[PBEsol on r²SCAN+rVV10 geometries] nonpolar o-phase (Pbcn) ZrO2 (101) film with 5 layers of metal ions and vacuum on both sides, indexing cell: 5.0 × 5.6 × 5.2 Å, adsorbates: none (remark: not checked against measurements; the Pbcn crystal isn't quite a minimum; the film left that phase as it relaxed, and what it became depends on the search): excess energy per surface area (mean of both faces, relative to the crystal) = 1.345 J/m², energy relative to the bulk monoclinic (P21/c) phase = 840.4 meV per cation, magnitude of the difference between its faces' vacuum levels = 0.84 eV
[LDA on r²SCAN+rVV10 geometries] a free-standing (111) film of 5 cation layers cut from polar orthorhombic (Pca21) Hf0.5Zr0.5O2, polar axis c, Hf and Zr in alternate planes, with 1 H2O taken up on each face per 45 Å² cell (remark: not checked against measurements; includes the effect of the field from its faces' net charge): excess energy per surface area (mean of both faces, relative to the crystal and free H2O at 0 K) = 0.880 J/m², energy relative to the bulk monoclinic (P21/c) phase and free H2O at 0 K = 292.7 meV per cation
[r²SCAN+rVV10] unsupported 6-cation-layer (001) slab cleaved from ferroelectric o-HfO2 (Pca21), polar c axis, 1 O replaced by 2 F apiece on each surface per 26 Å² cell, faces labeled by the as-cut polarization (remark: not checked against measurements; the film left that phase as it relaxed, and what it became depends on the search): excess energy per surface area (mean of both faces, relative to the crystal and free HF and H2O at 0 K) = 0.255 J/m², energy relative to the bulk monoclinic (P21/c) phase and free HF and H2O at 0 K = 114.4 meV per cation, vacuum level at the polarization's positive face minus that at its negative face = -0.14 eV